formula & space group & system & theory & remark & result \\
\hline
orthorhombic RhSi & Pnma & stoichiometric compound & r2SCAN + transition-state theory with r2SCAN vibrations & this method missed its lab check on diffusion in compounds; a lower path may exist & E$_{a}$(Rh, ∥ c, 300 °C) for net transport, non-tracer 5.30 eV; log10 of the mass-transport (non-tracer) diffusion coefficient of Rh along the c axis in cm²/s at 100 °C -68.8; log10 of the mass-transport (non-tracer) diffusion coefficient of Rh along the c axis in cm²/s at 300 °C -43.8; log10 of the mass-transport (non-tracer) diffusion coefficient of Rh along the c axis in cm²/s at 400 °C -36.9; frequency factor D$_{0}$ for net transport of rhodium along c, as distinct from tracer diffusion 700 cm²/s; activation volume of the non-tracer, net-transport diffusivity of Rh in the [001] direction 0.66 atomic volumes \\
orthorhombic Rh$_{2}$Si & Pnma & stoichiometric compound & RPBE + transition-state theory with r2SCAN vibrations & the same calculation in r2SCAN missed its lab check on diffusion in compounds; a lower path may exist & activation energy for net-transport (not tracer) diffusion of Rh along the a axis at 300 °C 2.73 eV; log10 D_Rh (cm²/s) at 100 °C, ∥ a, net transport, not tracer -37.5; log10 D_Rh (cm²/s) at 300 °C, ∥ a, net transport, not tracer -24.6; log10 D_Rh (cm²/s) at 400 °C, ∥ a, net transport, not tracer -21.1 \\
cubic Rh & Fm-3m & - & RPBE + transition-state theory with r2SCAN vibrations & the same calculation in r2SCAN missed its lab check on diffusion in compounds, but not in pure metals & -d ln D/d(1/k$_{BT}$) at 300 °C, D being the net-transport (not tracer) diffusivity of Rh 3.43 eV; lg D of Rh at 100 °C, mass-transport diffusivity rather than tracer diffusivity, D in cm² s⁻¹ -46.1; lg D of Rh at 300 °C, mass-transport diffusivity rather than tracer diffusivity, D in cm² s⁻¹ -29.9; lg D of Rh at 400 °C, mass-transport diffusivity rather than tracer diffusivity, D in cm² s⁻¹ -25.4 \\